With GAM, we obtain for a neutral Zr interstitial in Zr2Sn in I4/mmm (27-atom cell) (remark: doubtful: the average over energy may be far from the value at the Fermi level itself, and can even change the other way) a density of states within about 0.4 eV of the Fermi level of 0.788 states/eV per atom.
With r2SCAN+D3(BJ)-ATM, we obtain for substitutional phosphorus on the oxygen site (site 1 of 11) in Magnéli phase Ti$_6$O$_{11}$ (1/22 substitution) a density of states within about 0.4 eV of the Fermi level of 0.385 states/eV per atom, a spin polarisation near the Fermi level of 39.67 %, a net spin moment of the cell of 2.937 μB and a largest spin moment on one atom of 0.473 μB.
With BLYP, we obtain for Bi$_4$Au$_2$Rh in No. 12 a density of states within about 0.4 eV of the Fermi level of 0.477 states/eV per atom.
Calculations on Cu substituting for Pt in Ru2PtGa4 in I4/mmm (1 in 4) with r2SCAN+rVV10 yield a density of states within about 0.4 eV of the Fermi level of 0.348 states/eV per atom.
Calculations on Zn substituting for Mn in B2 NiMn in Pm-3m (6.25% Zn) with PBEsol yield a density of states within about 0.4 eV of the Fermi level of 0.783 states/eV per atom, a spin polarisation near the Fermi level of -39.03 %, a net spin moment of the cell of 64.34 μB and a largest spin moment on one atom of 3.420 μB.
Calculations on substitutional tungsten on the titanium site (site 4 of 5) in VTi$_5$C$_2$N$_4$ in No. 8 (1/15 substitution) with AM05 yield a density of states within about 0.4 eV of the Fermi level of 0.410 states/eV per atom.
With HSE06, we obtain for substitutional scandium on the tantalum site in tantalum heminitride in No. 162 (1/18 substitution) a density of states within about 0.4 eV of the Fermi level of 0.235 states/eV per atom.
Calculations on ordered Ta$_{0.75}$Nb$_{1.25}$N$_3$ in No. 6 with PBEsol (remark: doubtful: the cells may differ in a second way, such as a distortion that only some of them made, so their differences needn't come from the stated change) yield a density of states within about 0.4 eV of the Fermi level of 0.251 states/eV per atom and an energy of mixing from Ta2N3 and Nb2N3 in the Pnma structure of -3.691 meV/atom.
With r2SCAN, we obtain for Ca$_3$NTe in No. 166 a density of states within about 0.4 eV of the Fermi level of 0.361 states/eV per atom.
With HISS, we obtain for Ta9MoNb2C6 in P3m1 (far pair) a density of states within about 0.4 eV of the Fermi level of 0.255 states/eV per atom.
With rSCAN, we obtain for Ni$_5$Sc in No. 191 a density of states within about 0.4 eV of the Fermi level of 0.907 states/eV per atom, a spin polarisation near the Fermi level of -49.16 % and a largest spin moment on one atom of 0.494 μB.
With HSEsol, we obtain for Pt5Se7STe2 in P-1 (far pair) a density of states within about 0.4 eV of the Fermi level of 0.166 states/eV per atom.
With r2SCAN+rVV10, we obtain for a neutral scandium monovacancy in InSc in No. 123 (cell size N$_{atoms}$ = 32) a density of states within about 0.4 eV of the Fermi level of 0.751 states/eV per atom.
With LDA, we obtain for Ti substituting for Y (site 2 of 2) in YSi3 in I4/mmm (25% Ti) a density of states within about 0.4 eV of the Fermi level of 0.453 states/eV per atom.
Calculations on substitutional niobium on the zirconium site in dizirconium silicide in No. 140 (1/16 substitution) with r2SCAN yield a density of states within about 0.4 eV of the Fermi level of 0.493 states/eV per atom.
With PBEsol, we obtain for Cd$_2$Ba$_2$Sb$_3$ in No. 12 a density of states within about 0.4 eV of the Fermi level of 0.082 states/eV per atom.
With r2SCAN, we obtain for substitutional scandium on the hafnium site in Ag$_3$HfS$_4$ in No. 215 (1/4 substitution) a density of states within about 0.4 eV of the Fermi level of 0.734 states/eV per atom.
With r2SCAN, we obtain for substitutional chromium on the niobium site in Zn$_3$NbZr$_4$ in No. 123 (1/4 substitution) a density of states within about 0.4 eV of the Fermi level of 0.810 states/eV per atom.
Calculations on Ni$_2$MoSi$_3$ in No. 26 with PBEsol yield a density of states within about 0.4 eV of the Fermi level of 0.263 states/eV per atom.
Calculations on substitutional lead on the indium site in InAuCa in No. 62 (x_Pb = 25%) with r2SCAN+rVV10 yield a density of states within about 0.4 eV of the Fermi level of 0.427 states/eV per atom.
Calculations on AuPd$_4$Sc$_5$ in No. 123 with r2SCAN+SOC yield a density of states within about 0.4 eV of the Fermi level of 0.660 states/eV per atom.
With r2SCAN, we obtain for CuY$_2$Se in No. 11 a density of states within about 0.4 eV of the Fermi level of 0.606 states/eV per atom.
With PBEsol, we obtain for substitutional lutetium on the zirconium site (7-fold site) in Zr$_5$Te$_4$ in No. 87 (1/15 substitution) a density of states within about 0.4 eV of the Fermi level of 0.673 states/eV per atom.
Calculations on TiZrGe in No. 189 with LDA yield a density of states within about 0.4 eV of the Fermi level of 0.836 states/eV per atom.
With HSE06, we obtain for C49-titanium disilicide a density of states within about 0.4 eV of the Fermi level of 0.212 states/eV per atom.
With r2SCAN, we obtain for substitutional iridium on the cobalt site (site 4 of 5) in Pt$_7$Co$_5$ in No. 8 (1/15 substitution) a density of states within about 0.4 eV of the Fermi level of 0.825 states/eV per atom, a spin polarisation near the Fermi level of -40.58 %, a net spin moment of the cell of 36.17 μB and a largest spin moment on one atom of 2.268 μB.
Calculations on Zr3NiLi2Al3 in P-62m with PBEsol yield a density of states within about 0.4 eV of the Fermi level of 0.596 states/eV per atom.
Calculations on a neutral carbon monovacancy (site 3 of 6) in NbTaTiC$_3$ in No. 156 (cell size N$_{atoms}$ = 48) with MS-B86bl yield a density of states within about 0.4 eV of the Fermi level of 0.318 states/eV per atom.
Calculations on LaMn2Al2C in P4/mmm with r2SCAN (remark: doubtful: the cell may not be fully relaxed) yield a density of states within about 0.4 eV of the Fermi level of 0.555 states/eV per atom, a spin polarisation near the Fermi level of 22.02 % and a largest spin moment on one atom of 2.473 μB.
With HSEsol, we obtain for Ge$_5$Si$_2$C in No. 8 a density of states within about 0.4 eV of the Fermi level of 0.029 states/eV per atom.
With HSE12s, we obtain for Mg2Au4CuSn in R-3m a density of states within about 0.4 eV of the Fermi level of 0.239 states/eV per atom.
With HSE06, we obtain for Cu$_2$CaSr$_2$ in No. 127 a density of states within about 0.4 eV of the Fermi level of 0.545 states/eV per atom.